BaSrS2O8 (P-3m1, #164); WC; calculated widest band gap in the vicinity of the Fermi level: 5.265 eV; calculated occupied-unoccupied gap: 5.265 eV
Na2GeHfSe4 (P2/m, #10), Bi on the Ge site, 1/4 substitution; r2SCAN; calculated widest band gap in the vicinity of the Fermi level: 0.824 eV; calculated occupied-unoccupied gap: 0.000 eV
Ca2MgO3 (Immm); LDA; calculated widest band gap in the vicinity of the Fermi level: 3.995 eV; calculated occupied-unoccupied gap: 3.995 eV
Ag3NbS4 (P-43m), Zn substituting for Ag, 1 in 12; HSE06; calculated widest band gap in the vicinity of the Fermi level: 1.331 eV; calculated occupied-unoccupied gap: 0.857 eV; total magnetization of the cell: 1 μ_B; largest on-site spin moment: 0.290 μ_B
MoGe5N8 (Pmna, #53), distant pair; HSE06 (remark: doubtful); calculated widest band gap in the vicinity of the Fermi level: 0.726 eV
Sc2CF2, sheet; HSE12; calculated widest band gap in the vicinity of the Fermi level: 2.175 eV; calculated occupied-unoccupied gap: 2.175 eV
CaSc2O4 (Cmcm), Na substituting for Ca, 1 in 6; HSE06; calculated widest band gap in the vicinity of the Fermi level: 4.421 eV; calculated occupied-unoccupied gap: 0.000 eV
kyanite (Al2SiO5) (P-1); TASK; calculated widest band gap in the vicinity of the Fermi level: 8.317 eV; calculated occupied-unoccupied gap: 8.317 eV; vs observed: band gap 9.4 eV (kyanite, 300 K, normal-incidence specular reflectance)
Ba2HfSe4 (P21/m, #11), neutral Hf monovacancy, 28-atom supercell; ωB97X; calculated widest band gap in the vicinity of the Fermi level: 6.901 eV; calculated occupied-unoccupied gap: 6.901 eV
Sn2Pt2S7Te (Cm, #8), neutral antisite Te on the Sn sublattice (next to 5 S and 1 Te), 24-atom supercell; r2SCANh (remark: doubtful); calculated widest band gap in the vicinity of the Fermi level: 0.701 eV; calculated occupied-unoccupied gap: 0.701 eV
ScBiSb2Te6 (Cm, #8), neutral Sb monovacancy (site 2 of 2), 30-atom supercell; HSE06+D3(BJ); calculated widest band gap in the vicinity of the Fermi level: 1.033 eV; calculated occupied-unoccupied gap: 0.000 eV
La3CuSiS7 (P63); HSE06; calculated widest band gap in the vicinity of the Fermi level: 2.689 eV; calculated occupied-unoccupied gap: 2.689 eV
MgSn4ZnO6, neutral Sn monovacancy (site 1 of 4) in a sheet, 36-atom supercell; LDA; calculated widest band gap in the vicinity of the Fermi level: 1.805 eV; calculated occupied-unoccupied gap: 0.366 eV
Zn6SeTe5 (Pmm2, #25), Li on the Zn site (site 1 of 4), 1/12 substitution; HSE06; calculated widest band gap in the vicinity of the Fermi level: 1.895 eV; calculated occupied-unoccupied gap: 0.000 eV
Al5N3O3 (Pmm2, #25), P on the O site (2-fold site), 1/12 substitution; DD-r2SCANH; calculated widest band gap in the vicinity of the Fermi level: 3.975 eV; calculated occupied-unoccupied gap: 3.975 eV; total magnetization of the cell: 1 μ_B; largest on-site spin moment: 0.369 μ_B
MgZn6O7 (Cm, #8); GW (G₀W₀@r2SCAN); calculated widest band gap in the vicinity of the Fermi level: 2.649 eV; calculated occupied-unoccupied gap: 2.649 eV